Calculated properties

1. RbLaSeS [R3m, No. 160]: r2SCAN+rVV10 average volume per atom 32 Å³/atom
2. Cu$_{3}$Au$_{4}$Al$_{2}$ [C2/m, No. 12]: r²SCAN interband imaginary permittivity ε″ at 0.5 eV 109, interband imaginary permittivity ε″ at 0.75 eV 69, interband imaginary permittivity ε″ at 1 eV 33, interband imaginary permittivity ε″ at 1.25 eV 17, interband imaginary permittivity ε″ at 1.5 eV 12, interband imaginary permittivity ε″ at 2 eV 10
3. PtZn5 [P-62m]: r²SCAN interband imaginary permittivity ε″ at 3 eV 18, interband imaginary permittivity ε″ at 5 eV 5.3
4. ScRh$_{2}$Ge [I4/mmm, No. 139]: r²SCAN scandium electric field gradient (V$_{zz}$) -0.84 ×10²¹ V/m², scandium electric field gradient (EFG) asymmetry parameter 0.00, magnitude of the Sc quadrupole coupling constant 4.47 MHz, frequency of the uppermost Sc NQR line 0.959 MHz, rhodium electric field gradient (V$_{zz}$) 2.58 ×10²¹ V/m², rhodium electric field gradient (EFG) asymmetry parameter 0.00